First-principles data

ScFe2C2 [Fddd] / r²SCAN / states at the Fermi level 0.62 per eV per atom